With rVV10, we obtain for a sheet of monoclinic Cl6MgMn2 [No. 12] (layer count 2) (remark: not the ground state) an ionization energy of 6.5 eV. Calculations on a (010)-oriented surface of monoclinic N2S2Sr5 [No. 12] (film 9.7 angstroms in thickness) with r2SCAN yield an ionization energy of 3.0 eV. Calculations on a sheet of Ag2I6Te with HSE06 yield an ionization energy of 6.6 eV. Calculations on a (101)-oriented surface of tetragonal CaCl3Rb [No. 127] (film 8.7 angstroms in thickness) with TASK yield an ionization energy of 7.6 eV. With HSE12, we obtain for a (111)-oriented surface of antifluorite K2Po (film 19.1 angstroms in thickness) an ionization energy of 4.1 eV. Calculations on a (100)-oriented surface of orthorhombic ClKORb2 [No. 63] (film 8.2 angstroms in thickness) with PBEsol yield an ionization energy of 1.8 eV. Calculations on a (101)-oriented surface of tetragonal MoO6TaV [No. 113] (film 8.3 angstroms in thickness) with WC yield an ionization energy of 4.7 eV. With BLYP, we obtain for a (11-20)-oriented surface of trigonal BrCa2H3 [No. 164] (film 11.6 angstroms in thickness) an ionization energy of 3.2 eV. Calculations on a sheet of GeSbTe [Pnna] (2 layers) with TASK yield an ionization energy of 5.1 eV. Calculations on a (001)-oriented surface of monoclinic Ca2O4Si [No. 15] (film 8.9 angstroms in thickness) with r²SCAN+rVV10 yield an ionization energy of 6.7 eV. Calculations on a sheet of monoclinic ordered MoSe0.5S1.5 [No. 6] (layer count 2) with mTASK (remark: doubtful) yield an ionization energy of 5.9 eV. With PBEsol+D3(BJ), we obtain for a sheet of rhombohedral S2Sb2Te [No. 160] (1 monolayer) (remark: doubtful) an ionization energy of 4.9 eV.